- Al2NiMn in #166: r2SCAN meta-GGA density 5.45 g cm⁻³, energy relative to competing phases 50 meV per atom, atomization energy per atom 4.22 eV per atom, Fermi-level density of states 0.46 per eV per atom
- PtNi in #156: r2SCAN meta-GGA density 15.76 g cm⁻³, energy relative to competing phases 70 meV per atom, atomization energy per atom 5.23 eV per atom, Fermi-level density of states 0.68 per eV per atom
- Sr3NaSiS3 in #2: r2SCAN meta-GGA density 3.11 g cm⁻³, energy relative to competing phases 46 meV per atom, atomization energy per atom 4.32 eV per atom
- Zr2HfCTe in #63: r2SCAN meta-GGA density 8.90 g cm⁻³, energy relative to competing phases 29 meV per atom, atomization energy per atom 6.40 eV per atom, Fermi-level density of states 0.30 per eV per atom
- V2MgO5 in #63: r2SCAN+U density 3.39 g cm⁻³, energy relative to competing phases 20 meV per atom
- NbAgKCsS4 in #15: r2SCAN+rVV10 density 3.56 g cm⁻³, energy relative to competing phases -2 meV per atom, atomization energy per atom 4.18 eV per atom
- Sb10F29 in #8: r2SCAN+rVV10 density 4.77 g cm⁻³, energy relative to competing phases 23 meV per atom, atomization energy per atom 3.81 eV per atom
- double perovskite NbLuBa2O6: DFT-LDA density 7.51 g cm⁻³